Calculated properties

[PBEsol] TaTeF₂ (P4/mmm, #123): E_form = -1.67 eV/atom
[PBE] ZrCrN₂ (P-3m1, #164) (remark: not the ground state): E_form = -0.84 eV/atom
[PET-OMat-S+D3(BJ) (machine-learned potential)] LiInNCl (R3m, #160): E_form = -0.82 eV/atom
[PBE] MnPtTe₂ (P-3m1, #164): E_form = -0.15 eV/atom
[PBEsol] tetragonal PbVO₃: E_form = -1.91 eV/atom
[PBEsol] Rb2CuBiCl6 (P-3m1): E_form = -1.31 eV/atom
[SevenNet-0+D3(BJ) (machine-learned potential)] KLiTaNbSe₆ (R3, #146): E_form = -0.75 eV/atom
[PBE] SrZrO₃ (Imma, #74): E_form = -3.32 eV/atom; vs measured: SrZrO3 (Pnma): formation enthalpy = -422.6 kcal/mol (298 K)